First-principles data

[HSE06] TaNbRuN3 (Amm2): DOS near EF (about ±0.2 eV) = 0.267 states/eV per atom
[rev-vdW-DF2] MoGeSi (Cmmm): DOS near EF (about ±0.2 eV) = 0.166 states/eV per atom
[r2SCAN-L] ScZrSnN (P-3m1), in the ScTiSnN lattice: DOS near EF (about ±0.2 eV) = 0.321 states/eV per atom
[HSEsol] AgIn2 (P63/mmc): DOS near EF (about ±0.2 eV) = 0.227 states/eV per atom
[PBEsol] MoFe5 (C2/m), in the MoCr5 lattice: DOS near EF (about ±0.2 eV) = 0.758 states/eV per atom, degree of spin polarisation around EF = 15.23 %, largest atomic spin magnetic moment = 2.334 μ_B
[HSE06] Y2ZnSb (Amm2): DOS near EF (about ±0.2 eV) = 0.533 states/eV per atom, average electron speed at the Fermi level = 4.061 10⁵ m/s
[r²SCAN] TaW5Ti2 (I4/mmm): DOS near EF (about ±0.2 eV) = 1.030 states/eV per atom
[PBEsol] HfMo2TiN2 (Pm), on the lattice of HfZr2TiN2: DOS near EF (about ±0.2 eV) = 0.694 states/eV per atom, Drude ħω_p (rms average over x, y and z) = 3.383 eV, directionally averaged resistivity–mean free path product = 14.10 10⁻¹⁶ Ω m²